First-principles data

amorphous HfO$_2$ surface at a coverage of 6.7 F atoms per nm², surface O atom (bonded to 3 Hf, and to In of the adsorbate; 3.2 Å below the adsorbate-free surface's top heavy atom) beside intact adsorbed InMe3, adsorption density 0.84 nm⁻² | PBEsol ΔSCF on r2SCAN+rVV10 geometries (remark: its lab check passed, but had no case like this; one small patch, and a learned potential made the glass; the surface is metastable, as it has a lower form) | E$_B$(O 1s) (adsorbate-free surface E$_{vac}$ = 0, calibrated to one experimental line): 536.26 eV | O 1s CLS relative to the substrate component: 0.48 eV
α-Al$_2$O$_3$ with a hydroxylated (1$\bar{1}$02) facet carrying terminal OH at 4.1 nm⁻² and bridged OH at 4.1 nm⁻², O atom (bonded to H and C, and to Al of the surface; accepting an H bond from O, donating an H bond to O) of intact adsorbed MeOH, adsorption density 0.82 nm⁻² | r2SCAN ΔSCF on r2SCAN+rVV10 geometries | E$_B$(O 1s) (adsorbate-free surface E$_{vac}$ = 0, calibrated to one experimental line): 538.53 eV | O 1s CLS relative to the substrate component: 2.71 eV | O 1s initial-state shift vs. the substrate line: 1.95 eV | ΔBE_final(O 1s) vs. substrate peak: 0.76 eV
(101) surface of α-cristobalite SiO$_2$ with OCH$_3$ at a coverage of 4.9 nm⁻², surface O atom (bonded to C and Si, and to Hf of the adsorbate; 0.8 Å below the adsorbate-free surface's top heavy atom) beside intact adsorbed HfCl4, adsorption density 0.61 nm⁻² | HSE06 ΔSCF on r2SCAN+rVV10 geometries (remark: its lab check passed, but had no case like this) | E$_B$(O 1s) (adsorbate-free surface E$_{vac}$ = 0, calibrated to one experimental line): 538.07 eV | O 1s CLS relative to the substrate component: 1.27 eV